Computed values

freestanding (100)-oriented ZrO2 thin film 6 cation layers thick, cut from the ferroelectric orthorhombic Pca2_1 phase, P ∥ c, bare 1×2 slab cell, 2 Sm-for-Zr substitution(s) and 1 O vacancy per 51 Å², dopants mid-film by r²SCAN+rVV10 (remark: not checked against measurements; the doped film is only metastable) → mean effective coordination number of Sm 6.1, mean bond length of Sm 2.298 Å, mean Bader charge of Sm 2.10 e, shortest distance from Sm to Sm 3.68 Å, shortest distance from Sm to O vacancy 2.03 Å, mean change in the bond vectors far from the dopants 0.13 Å